Crystal; Symmetry; System; Theory; Result
NaZnAsO4; I-4; -2% uniaxial strain along [100]; PBEsol; "strain energy 0.647 meV/atom; axial stress under uniaxial loading (tensile positive) -0.710 GPa"
RbInO2; R-3m, #166; under uniaxial strain of +3% in the [0001] direction; SevenNet-0 (machine-learned potential); "strain energy 5.841 meV/atom; axial stress under uniaxial loading (tensile positive) 3.850 GPa"
Co2HfSi2; I4/mmm, #139; +1% (110) biaxial strain; PET-OMat-S (machine-learned potential); "strain energy 3.094 meV/atom; average in-plane stress (tensile positive) 3.632 GPa"
2H-YCuO2; -; under uniaxial strain of -1.6% in the [0001] direction; PBEsol; "strain energy 2.614 meV/atom; axial stress under uniaxial loading (tensile positive) -3.436 GPa"